Computed values

orthorhombic W2RhB2 in Immm by DFT-r2SCAN => magnitude of e²qQ/h at the B site 0.442 MHz, maximum boron nuclear quadrupole resonance (NQR) frequency 0.226 MHz
tetragonal Zr4ZnP in P4/mcc by DFT-r2SCAN => magnitude of e²qQ/h at the Zn site 6.56 MHz, maximum zinc nuclear quadrupole resonance (NQR) frequency 1.97 MHz, electric field gradient (EFG) Vzz at phosphorus nuclei 7.63 ×10²¹ V/m², asymmetry parameter of the electric field gradient at P 0.00
NaU(SO4)2·H2O in P3221 by r2SCAN+U => magnitude of e²qQ/h at the H site 0.286 MHz, maximum hydrogen nuclear quadrupole resonance (NQR) frequency 0.223 MHz, electric field gradient (EFG) Vzz at sulfur nuclei 0.25 ×10²¹ V/m², asymmetry parameter of the electric field gradient at S 0.67, magnitude of e²qQ/h at the S site 0.414 MHz, maximum sulfur nuclear quadrupole resonance (NQR) frequency 0.222 MHz
orthorhombic RbMgInO3 in Cmcm by DFT-r2SCAN => magnitude of e²qQ/h at the Mg site 1.29 MHz, maximum magnesium nuclear quadrupole resonance (NQR) frequency 0.370 MHz, electric field gradient (EFG) Vzz at indium nuclei -5.19 ×10²¹ V/m², asymmetry parameter of the electric field gradient at In 0.03, magnitude of e²qQ/h at the In site 96.8 MHz, maximum indium nuclear quadrupole resonance (NQR) frequency 16.1 MHz
cubic Ca3MgAl in Pm-3m by DFT-r2SCAN => magnitude of e²qQ/h at the Al site 11.1 MHz, maximum aluminum nuclear quadrupole resonance (NQR) frequency 3.33 MHz
Sr4N2ICl in R-3m by r2SCAN+rVV10 => magnitude of e²qQ/h at the I site 328 MHz, maximum iodine nuclear quadrupole resonance (NQR) frequency 98.3 MHz, electric field gradient (EFG) Vzz at chlorine nuclei 1.01 ×10²¹ V/m², asymmetry parameter of the electric field gradient at Cl 0.00, magnitude of e²qQ/h at the Cl site 1.99 MHz, maximum chlorine nuclear quadrupole resonance (NQR) frequency 0.997 MHz
monoclinic BiAlTe3 in P21/m by r2SCAN+rVV10 => magnitude of e²qQ/h at the Al site 5.93 MHz, maximum aluminum nuclear quadrupole resonance (NQR) frequency 1.78 MHz
tetragonal SrRh2InSn in P4/nmm by DFT-r2SCAN => magnitude of e²qQ/h at the In site 13.8 MHz, maximum indium nuclear quadrupole resonance (NQR) frequency 2.30 MHz, electric field gradient (EFG) Vzz at tin nuclei -7.72 ×10²¹ V/m², asymmetry parameter of the electric field gradient at Sn 0.00
monoclinic C20H10Br2N2 in C2/c by r2SCAN+rVV10 => magnitude of e²qQ/h at the Br site 582 MHz, maximum bromine nuclear quadrupole resonance (NQR) frequency 292 MHz
SrSbS2I in P21/m by r2SCAN+rVV10 => magnitude of e²qQ/h at the Sb site 366 MHz, maximum antimony nuclear quadrupole resonance (NQR) frequency 99.3 MHz, electric field gradient (EFG) Vzz at iodine nuclei -4.25 ×10²¹ V/m², asymmetry parameter of the electric field gradient at I 0.78, magnitude of e²qQ/h at the I site 70.7 MHz, maximum iodine nuclear quadrupole resonance (NQR) frequency 19.4 MHz
LaNi2GeP in P4/nmm by DFT-r2SCAN => magnitude of e²qQ/h at the Ge site 55.8 MHz, maximum germanium nuclear quadrupole resonance (NQR) frequency 9.30 MHz, electric field gradient (EFG) Vzz at phosphorus nuclei 1.17 ×10²¹ V/m², asymmetry parameter of the electric field gradient at P 0.00
RbCuCl4 in P21/c by r2SCAN+rVV10 => magnitude of e²qQ/h at the Cu site 66.3 MHz, maximum copper nuclear quadrupole resonance (NQR) frequency 33.2 MHz
Li2Ca2Ta3O10 in I4/mmm by DFT-r2SCAN => magnitude of e²qQ/h at the Ca site 0.469 MHz, maximum calcium nuclear quadrupole resonance (NQR) frequency 0.100 MHz
La2MgAl3 in P63/mmc by DFT-r2SCAN => magnitude of e²qQ/h at the Mg site 1.20 MHz, maximum magnesium nuclear quadrupole resonance (NQR) frequency 0.359 MHz, electric field gradient (EFG) Vzz at aluminum nuclei 1.77 ×10²¹ V/m², asymmetry parameter of the electric field gradient at Al 0.46, magnitude of e²qQ/h at the Al site 6.27 MHz, maximum aluminum nuclear quadrupole resonance (NQR) frequency 1.81 MHz
hexagonal Y10RuIn3 in P63/mmc by DFT-r2SCAN => magnitude of e²qQ/h at the In site 140 MHz, maximum indium nuclear quadrupole resonance (NQR) frequency 21.5 MHz
CaLaMg4Pt2 in Amm2 by DFT-r2SCAN => magnitude of e²qQ/h at the La site 38.4 MHz, maximum lanthanum nuclear quadrupole resonance (NQR) frequency 8.13 MHz
CoTi(PO4)2 in P-1 by r2SCAN+U => magnitude of e²qQ/h at the Ti site 33.3 MHz, maximum titanium nuclear quadrupole resonance (NQR) frequency 6.71 MHz
orthorhombic Ba2GeSbSe5 in Cmc21 by r2SCAN+rVV10 => magnitude of e²qQ/h at the Sb site 210 MHz, maximum antimony nuclear quadrupole resonance (NQR) frequency 61.9 MHz
orthorhombic Cs2PdCl2F2 in Cmmm by r2SCAN+rVV10 => magnitude of e²qQ/h at the Cl site 34.2 MHz, maximum chlorine nuclear quadrupole resonance (NQR) frequency 17.1 MHz, electric field gradient (EFG) Vzz at fluorine nuclei 15.2 ×10²¹ V/m², asymmetry parameter of the electric field gradient at F 0.12
tetragonal Ca2Pt3CuSi4 in P-4m2 by DFT-r2SCAN => magnitude of e²qQ/h at the Cu site 6.48 MHz, maximum copper nuclear quadrupole resonance (NQR) frequency 3.24 MHz
tetragonal Ca3Cu2O4Br2 in I4/mmm by r2SCAN+U+rVV10 => magnitude of e²qQ/h at the O site 6.19 MHz, maximum oxygen nuclear quadrupole resonance (NQR) frequency 1.82 MHz, electric field gradient (EFG) Vzz at bromine nuclei -0.98 ×10²¹ V/m², asymmetry parameter of the electric field gradient at Br 0.00, magnitude of e²qQ/h at the Br site 7.29 MHz, maximum bromine nuclear quadrupole resonance (NQR) frequency 3.64 MHz
orthorhombic CaInBi in Pnma by r2SCAN+rVV10 => magnitude of e²qQ/h at the In site 204 MHz, maximum indium nuclear quadrupole resonance (NQR) frequency 33.0 MHz, electric field gradient (EFG) Vzz at bismuth nuclei 49.8 ×10²¹ V/m², asymmetry parameter of the electric field gradient at Bi 0.50, magnitude of e²qQ/h at the Bi site 508 MHz, maximum bismuth nuclear quadrupole resonance (NQR) frequency 83.0 MHz
tetragonal Ta2RuPt in P4/mmm by DFT-r2SCAN => magnitude of e²qQ/h at the Ru site 8.86 MHz, maximum ruthenium nuclear quadrupole resonance (NQR) frequency 2.66 MHz
monoclinic CaMg11Al in C2/m by DFT-r2SCAN => magnitude of e²qQ/h at the Al site 3.09 MHz, maximum aluminum nuclear quadrupole resonance (NQR) frequency 0.917 MHz